Calculations on L12 AuCu3 (Pm-3m) with DFT (r2SCAN) yield a N(E) within ~0.4 eV of EF of 0.283 states/eV per atom.

Calculations on the (10-10) surface of trigonal CoAg (P-3m1) (slab thickness = 7.0 Å) with DFT (r2SCAN) yield an average nearest-neighbour interatomic distance of 2.531 Å, an extent of the slab's atomic coordinates along the surface normal of 5.687 Å and a closest atom–atom distance of 2.345 Å.

Calculations on the (010) surface of monoclinic ordered Ga0.8Al0.2As (Cm) (slab thickness = 8.1 Å) with DFT (r2SCAN) yield an electron affinity χ of 3.96 eV.

Calculations on the (10-11) surface of mu-W6Fe7 (slab thickness = 8.0 Å) with DFT (r2SCAN) yield a total magnetic moment per atom of 1.36 μ_B/atom.

Calculations on tetragonal Ga2PBi (I-42d) with hybrid DFT (HSE06) (remark: doubtful: it includes the strain energy of another functional's geometry) yield a ΔEf of -0.22 eV/atom.

Calculations on a substitutional sulfur impurity at the fluorine site (site 1 of 3) in monoclinic BaBOF3 (P2_1/c) (on 1 of 24 sublattice sites) with r²SCAN+rVV10 (remark: doubtful: the cell isn't fully relaxed) yield a substitution energy of 6.10 eV.

With r²SCANh, we obtain for a neutral silicon-site vacancy (site 1 of 2) in monoclinic SnGe11Si2 (Cm) (42-atom simulation cell) (remark: doubtful: the moment doesn't fit the electron count, so bands are partly filled on this k-mesh) a theoretical energy gap between occupied and unoccupied states of 0.000 eV, a total magnetization of the cell of 1 μ_B and a largest on-site spin moment of 0.125 μ_B.

Calculations on CaMg3Cu3 (P63/m) with SevenNet-0 (machine-learned potential) yield an average volume per atom of 19.4 Å³ per atom.